DFT results

| Compound | Space group | Case | Functional | Remark | Result |
|---|---|---|---|---|---|
| ZrAgAl | P6̄m2 | - | MACE-MPA-0 (machine-learned potential) | - | elastic stiffness coefficient c44 55.24 GPa; ν (Hill average) 0.261; polycrystalline P-wave velocity 4.972 km/s; polycrystalline transverse sound velocity 2.829 km/s; θ_D from the mean sound velocity 351.7 K |
| Ba₂MgAl₂As₄ | C2/m | - | HLE17 | - | calculated energy gap 0.84 eV |
| Ba₂Ga | I4/mmm | - | vdW-DF2 | - | lowest zone-center optical phonon frequency (negative if imaginary) 51.60 cm-1 |
| TaBTe | R3̄m | - | rVV10 | without LO-TO splitting | highest Γ-point phonon frequency 556 cm-1 |
| Zr₃Cu₄Ga₂ | P6̄2m | - | DFT (r2SCAN) | - | E_f -0.41 eV atom⁻¹ |
| Hf4ZnAlO2 | P-6m2 | - | SCAN+rVV10 | - | N(E) within ~0.2 eV of E_F 0.699 states/eV per atom |
| Cu2Ga3 | P-3m1 | - | PET-OMAD-S (machine-learned potential) | - | E_f -0.06 eV atom⁻¹ |
| Sc₆As₃Te₂Se | C2/m | - | DFT (PBEsol) | - | polycrystalline P-wave velocity 5.312 km/s; polycrystalline transverse sound velocity 3.104 km/s; θ_D from the mean sound velocity 369.4 K |
| ScCu₂Ga₄ | R3̄m | - | r2SCAN+SOC | - | N(E) within ~0.2 eV of E_F 0.263 states/eV per atom |
| Cu₂CdGeSeTe₃ | Cm | -1.5% biaxial strain in the (001) plane | DFT (PBEsol) | - | cell volume per atom 26.2 Å³ per atom |
| Ga₂Al₂BAs₅ | R3m | - | DFT (r2SCAN) | without LO-TO splitting | highest Γ-point phonon frequency 640 cm-1 |
| In2Ga2S3Se | P3m1 | at 3 GPa | HSE06+D3 | - | cell volume per atom 23.0 Å³ per atom |
| MgNaAgSnS₄ | I4̄ | - | DFT (r2SCAN) | - | a-axis lattice constant 5.977 Å; unit cell dimension c 11.16 Å; crystal density 3.351 g/cm^3; mean NN distance 2.474 Å; shortest bond length from S to its first coordination sphere 2.411 Å; largest S–ligand distance in the first coordination shell 2.684 Å |
| WPt₈ | I4/mmm | - | DFT-LDA | - | E_f -0.22 eV atom⁻¹ |
| PtAgCu₃ | R3m | - | DFT (r2SCAN) | - | N(E) within ~0.2 eV of E_F 0.317 states/eV per atom |
| ScW | P4/nmm | - | hybrid DFT (HSE06) | - | cell volume per atom 19.8 Å³ per atom |